First-principles data

NbPt3 [Pmmn], (100) surface, 4.6 Å film; HSE06; average DOS within approximately ±0.2 eV of the Fermi level 0.620 states/eV per atom
δ′-dititanium nitride, (101)-oriented surface, 7.4 Å film; r2SCAN; average DOS within approximately ±0.2 eV of the Fermi level 0.819 states/eV per atom
ZrTi4Ir [C2/m, #12], (010)-oriented surface, 6.7 Å film; HSE12; average DOS within approximately ±0.2 eV of the Fermi level 0.629 states/eV per atom
PdZrSb2 [P4/nmm, #129], (100)-oriented surface, 8.5 Å film; HSE06; average DOS within approximately ±0.2 eV of the Fermi level 0.485 states/eV per atom
FeB-type zirconium monosilicide, (110)-oriented surface, 8.3 Å film; LDA; average DOS within approximately ±0.2 eV of the Fermi level 0.504 states/eV per atom
ordered Ta0.5Nb0.5W [Fm-3m, #225], (110)-oriented surface, 11.3 Å film; LDA; average DOS within approximately ±0.2 eV of the Fermi level 0.806 states/eV per atom
rutile iridium dioxide, (100)-oriented surface, 9.0 Å film; LDA; average DOS within approximately ±0.2 eV of the Fermi level 0.714 states/eV per atom
Au4Al [Cmmm, #65]; PBEsol; average DOS within approximately ±0.2 eV of the Fermi level 0.292 states/eV per atom
SrLaAgIn [F-43m, #216], (110)-oriented surface, 11.0 Å film; HSE06; average DOS within approximately ±0.2 eV of the Fermi level 0.486 states/eV per atom
HfIr2In [I4/mmm, #139], (100)-oriented surface, 4.3 Å film; HSE06 (remark: doubtful); average DOS within approximately ±0.2 eV of the Fermi level 0.529 states/eV per atom
Hf2MoPtSi2 [Pmc21, #26], (010)-oriented surface, 15.4 Å film; SCAN+rVV10; average DOS within approximately ±0.2 eV of the Fermi level 0.710 states/eV per atom
Hf2WSi2 [P4/mbm, #127]; r2SCAN+SOC; average DOS within approximately ±0.2 eV of the Fermi level 0.230 states/eV per atom
RuNi [P3m1, #156]; PBEsol; average DOS within approximately ±0.2 eV of the Fermi level 1.302 states/eV per atom
NbW2Mo4 [I4mm], (100) surface, 7.9 Å film; r2SCAN; average DOS within approximately ±0.2 eV of the Fermi level 1.042 states/eV per atom
RuPt [R-3m, #166]; r2SCAN+SOC; average DOS within approximately ±0.2 eV of the Fermi level 0.928 states/eV per atom; average Fermi velocity 5.205 10⁵ m/s
Y3AsS2 [Immm, #71]; HSEsol; average DOS within approximately ±0.2 eV of the Fermi level 0.324 states/eV per atom